Simulation summary

A Nb atom occupying a Ta lattice site (NbTa) in LuTaO4 (lutetium orthotantalate) (P21/c, no. 14) (1/8 substitution) was studied in hybrid DFT (HSE06) (remark: doubtful: the cell isn't fully relaxed), where its theoretical largest energy gap near the Fermi level equals 5.212 eV and its theoretical gap between the highest occupied and lowest unoccupied levels equals 5.212 eV.
Within hybrid DFT (HSE06), a neutral Rh-on-Mn antisite (RhMn) (site 3 of 3) in La2Mn3RhP4 (P-4m2, no. 115) (30-atom supercell) is found to have a density of states within about 0.4 eV of the Fermi energy of 0.368 states/eV per atom, a DOS spin polarization near EF of -9.03 %, a net μ_spin per cell of 30.16 μB and a maximum atom-resolved spin moment of 3.795 μB.
A neutral Pt-on-Al antisite (4-fold site) in Sr2Pt4GaAl3 (P-4m2) (30-atom cell) was studied in r2SCAN+D3(BJ)-ATM, where its density of states within about 0.4 eV of the Fermi energy equals 0.418 states/eV per atom.
The (001) surface of PdPS (P213) (5.8 Å film) was studied in rMS-RPBEl, where its work function Φ equals 4.98 eV.